Computed values

pyrochlore Tl$_{2}$Pt$_{2}$O$_{7}$ by HSE06 → optical permittivity ε$_{opt}$ 7.27, real part of the refractive index 2.70, linear birefringence 0.000, sub-gap reflectivity R 0.211, electronic polarizability volume 21.3 Å³ per formula unit
GaSnO(BO$_{3}$) (#62) by HSE06 → optical permittivity ε$_{opt}$ 3.98, real part of the refractive index 2.00, linear birefringence 0.136, sub-gap reflectivity R 0.110, electronic polarizability volume 10.1 Å³ per formula unit
Ba2MnGe2O7 (P-421m) by r2SCAN+U and HSE06 → optical permittivity ε$_{opt}$ 3.00, ionic permittivity 6.08, real part of the refractive index 1.73, linear birefringence 0.001, sub-gap reflectivity R 0.072, electronic polarizability volume 19.2 Å³ per formula unit
delafossite CuScO2 (R-3m) by r2SCAN → optical permittivity ε$_{opt}$ 5.51, ionic permittivity 7.01, real part of the refractive index 2.35, linear birefringence 0.190, sub-gap reflectivity R 0.162, electronic polarizability volume 7.29 Å³ per formula unit
UCaLiF₈ (I-4) by r2SCAN+U and HSE06 → optical permittivity ε$_{opt}$ 2.31, ionic permittivity 6.81, real part of the refractive index 1.52, linear birefringence 0.032, sub-gap reflectivity R 0.043, electronic polarizability volume 10.8 Å³ per formula unit
SiO$_{2}$ (#148) by HSE06 → optical permittivity ε$_{opt}$ 1.91, real part of the refractive index 1.38, linear birefringence 0.010, sub-gap reflectivity R 0.026, electronic polarizability volume 2.97 Å³ per formula unit; vs experiment: SiO2 (phase not stated): electronic permittivity = 2.3 (from n squared); SiO2 (quartz, P3121): size of the birefringence = 0.00911 (single crystal, at 589 nm); SiO2 (tridymite): refractive index = 1.47 (average)
SbP$_{3}$O$_{9}$ (#9) by HSE06 → optical permittivity ε$_{opt}$ 2.65, real part of the refractive index 1.63, linear birefringence 0.059, sub-gap reflectivity R 0.057, electronic polarizability volume 16.4 Å³ per formula unit
InTaO4 (Cmmm) by HSE06 → optical permittivity ε$_{opt}$ 4.30, real part of the refractive index 2.07, linear birefringence 0.272, sub-gap reflectivity R 0.122, electronic polarizability volume 9.27 Å³ per formula unit
LaTa7O19 (P-6c2) by HSE06 → optical permittivity ε$_{opt}$ 4.71, real part of the refractive index 2.17, linear birefringence 0.064, sub-gap reflectivity R 0.136, electronic polarizability volume 44.6 Å³ per formula unit
CaTaF$_{7}$ (#11) by r2SCAN → optical permittivity ε$_{opt}$ 2.45, ionic permittivity 7.64, real part of the refractive index 1.56, linear birefringence 0.030, sub-gap reflectivity R 0.049, electronic polarizability volume 8.44 Å³ per formula unit
Mn$_{4}$SiO$_{4}$(TeO$_{3}$)Cl$_{2}$ (#11) by HSE06 → optical permittivity ε$_{opt}$ 3.58, real part of the refractive index 1.89, linear birefringence 0.092, sub-gap reflectivity R 0.095, electronic polarizability volume 24.3 Å³ per formula unit
Nd2Ti2O5S2 (I4/mmm) by r2SCAN → optical permittivity ε$_{opt}$ 6.20, ionic permittivity 79.7, real part of the refractive index 2.49, linear birefringence 0.006, sub-gap reflectivity R 0.182, electronic polarizability volume 26.1 Å³ per formula unit
Cu6ZrWS8 (F-43m) by r2SCAN → optical permittivity ε$_{opt}$ 6.14, ionic permittivity 0.47, real part of the refractive index 2.48, linear birefringence 0.000, sub-gap reflectivity R 0.181, electronic polarizability volume 50.1 Å³ per formula unit
Ba$_{4}$Mn$_{3}$O$_{10}$ (#64) by r2SCAN+U and HSE06 → optical permittivity ε$_{opt}$ 4.76, ionic permittivity 14.5, real part of the refractive index 2.18, linear birefringence 0.122, sub-gap reflectivity R 0.138, electronic polarizability volume 31.7 Å³ per formula unit
Ba$_{2}$CoUO$_{6}$ (#225) by r2SCAN+U and HSE06 (remark: has imaginary modes) → optical permittivity ε$_{opt}$ 4.38, ionic permittivity 13.8, real part of the refractive index 2.09, linear birefringence 0.000, sub-gap reflectivity R 0.125, electronic polarizability volume 18.7 Å³ per formula unit
Ca$_{4}$SnS$_{5}$ (#139) by r2SCAN (remark: has imaginary modes) → optical permittivity ε$_{opt}$ 8.47, real part of the refractive index 2.91, linear birefringence 0.794, sub-gap reflectivity R 0.239, electronic polarizability volume 40.0 Å³ per formula unit, highest polar longitudinal optical phonon frequency 338 cm⁻¹
Y$_{5}$Nb$_{2}$O$_{12}$ (#12) by r2SCAN and HSE06 → optical permittivity ε$_{opt}$ 4.74, ionic permittivity 12.6, real part of the refractive index 2.18, linear birefringence 0.571, sub-gap reflectivity R 0.137, electronic polarizability volume 33.8 Å³ per formula unit
Rb$_{3}$FeF$_{6}$ (#225) by r2SCAN+U and HSE06 (remark: has imaginary modes) → optical permittivity ε$_{opt}$ 2.07, real part of the refractive index 1.44, linear birefringence 0.000, sub-gap reflectivity R 0.032, electronic polarizability volume 11.8 Å³ per formula unit, highest polar longitudinal optical phonon frequency 544 cm⁻¹
Na3AlH6 (Fm-3m) by HSE06 → optical permittivity ε$_{opt}$ 3.02, real part of the refractive index 1.74, linear birefringence 0.000, sub-gap reflectivity R 0.073, electronic polarizability volume 10.9 Å³ per formula unit
MgAs$_{2}$Te$_{4}$ (#166) by r2SCAN and r2SCAN+rVV10 → optical permittivity ε$_{opt}$ 23.6, ionic permittivity 103, real part of the refractive index 4.86, linear birefringence 1.151, sub-gap reflectivity R 0.434, electronic polarizability volume 41.2 Å³ per formula unit
KAsO$_{2}$ (#57) by HSE06 → optical permittivity ε$_{opt}$ 2.92, real part of the refractive index 1.71, linear birefringence 0.179, sub-gap reflectivity R 0.068, electronic polarizability volume 6.71 Å³ per formula unit
CaCo$_{2}$O$_{4}$ (#62) by r2SCAN+U → optical permittivity ε$_{opt}$ 6.26, ionic permittivity 4.06, real part of the refractive index 2.50, linear birefringence 0.159, sub-gap reflectivity R 0.184, electronic polarizability volume 9.94 Å³ per formula unit
RuCrCa₂O₆ (P2₁/c) by r2SCAN+U and HSE06 → optical permittivity ε$_{opt}$ 6.32, ionic permittivity 15.5, real part of the refractive index 2.51, linear birefringence 0.033, sub-gap reflectivity R 0.186, electronic polarizability volume 16.9 Å³ per formula unit
SrV2O6 (P-31m) by r2SCAN (remark: has imaginary modes) → optical permittivity ε$_{opt}$ 5.78, real part of the refractive index 2.40, linear birefringence 0.725, sub-gap reflectivity R 0.170, electronic polarizability volume 16.7 Å³ per formula unit, highest polar longitudinal optical phonon frequency 740 cm⁻¹
AuGaSe$_{2}$ (#84) by HSE06 → optical permittivity ε$_{opt}$ 5.26, real part of the refractive index 2.29, linear birefringence 0.178, sub-gap reflectivity R 0.154, electronic polarizability volume 16.0 Å³ per formula unit
BaErAgS3 (C2/m) by r2SCAN → optical permittivity ε$_{opt}$ 6.01, ionic permittivity 10.4, real part of the refractive index 2.45, linear birefringence 0.035, sub-gap reflectivity R 0.177, electronic polarizability volume 21.9 Å³ per formula unit
Ba$_{3}$IrO$_{6}$ (#128) by HSE06 → optical permittivity ε$_{opt}$ 4.83, real part of the refractive index 2.20, linear birefringence 0.010, sub-gap reflectivity R 0.140, electronic polarizability volume 22.5 Å³ per formula unit
C-type Tm$_{2}$O$_{3}$ by r2SCAN → optical permittivity ε$_{opt}$ 3.71, ionic permittivity 8.49, real part of the refractive index 1.93, linear birefringence 0.000, sub-gap reflectivity R 0.100, electronic polarizability volume 7.93 Å³ per formula unit; vs experiment: refractive index = 1.951 (C, at 589 nm)
Y$_{2}$Te$_{4}$O$_{11}$ (#15) by HSE06 → optical permittivity ε$_{opt}$ 4.18, real part of the refractive index 2.04, linear birefringence 0.272, sub-gap reflectivity R 0.118, electronic polarizability volume 30.4 Å³ per formula unit
BaGeSe$_{2}$ (#26) by HSE06 → optical permittivity ε$_{opt}$ 7.97, real part of the refractive index 2.82, linear birefringence 0.514, sub-gap reflectivity R 0.227, electronic polarizability volume 19.2 Å³ per formula unit
Sr$_{2}$Ge (#225) by r2SCAN → optical permittivity ε$_{opt}$ 9.62, ionic permittivity 6.60, real part of the refractive index 3.10, linear birefringence 0.000, sub-gap reflectivity R 0.263, electronic polarizability volume 19.8 Å³ per formula unit
BaSrMgAs$_{2}$ (#36) by HSE06 → optical permittivity ε$_{opt}$ 7.74, real part of the refractive index 2.78, linear birefringence 0.069, sub-gap reflectivity R 0.222, electronic polarizability volume 25.0 Å³ per formula unit